Calculated properties

Calculations on hexagonal Ni3Co (space group P6_3/mmc) with r2SCAN meta-GGA yield an energy of formation of 0.02 eV per atom.
With r2SCAN meta-GGA, we obtain for substitutional Ir on the W site in ReO3-type WO3 (on 1 of 8 sublattice sites) (remark: doubtful) a mean distance from the doped site to its 6 nearest neighbours of 1.892 Å.